LAK ΔSCF on r2SCAN geometries gives an O atom (of a hydroxyl; neighbours Zn at 2.02 Å (which has 3 O), Zn at 2.14 Å (5 O), In at 2.37 Å (6 O); H at 0.966 Å; 0.97 Å from the defect) at interstitial H (charge -1; as a hydroxyl; nearest metals Zn at 2.5 Å, Ga at 2.7 Å, Zn at 2.7 Å, In at 2.8 Å and Zn at 2.8 Å) in InGaZnO₄ (amorphous) (remark: a learned potential made the glass; metals trap two of the electrons, and in HSE06 such forms are almost never as stable as charge +1; includes a lasting rearrangement of the glass; without the cell's charged background, about 0.2 eV higher per unit of positive charge) a core-level O 1s binding-energy shift (relative to its element's mean in the defect-free film) of 1.13 eV.
transition-state theory on r2SCAN+rVV10 gives HfI4 adsorbed on Pt(111) (clean surface) (1.07 nm² supercell, gas pressure 10 Pa) (remark: its electronic state is in doubt) a log10 of the equilibrium fractional coverage by the intact molecule, ignoring reactions (250 °C) of 0.0.
HSE06-D3(BJ)//r2SCAN+rVV10 predicts that the reaction aniline → NHPh* + H* (by N-H scission, opening one of the surface's Si-O bonds) on F-terminated amorphous SiO₂ (4.1 F nm⁻²) (simulation cell cross-section 1.45 nm²) (remark: not checked against measurements; one patch of a glass that a learned potential made; the slab has a lower form) has a reaction energy (from the separated reactants to the adsorbed products) of -0.38 eV.
harmonic transition-state theory on optB88-vdW//rev-vdW-DF2 gives RuF₅* dissociation to RuF₄* + F* at the (0001) surface of ruthenium (remark: the same calculation in rev-vdW-DF2 missed its lab check on barriers) a log10 of the forward rate constant in s⁻¹ (200 °C) of 10.3, a log10 of the forward rate constant in s⁻¹ (300 °C) of 10.9, a log10 of the forward rate constant in s⁻¹ (400 °C) of 11.2, a log10 of the backward rate constant in s⁻¹ (300 °C, per site at unit coverages) of 6.2 and a log10 of the reaction probability per collision from the gas (300 °C) of 0.0.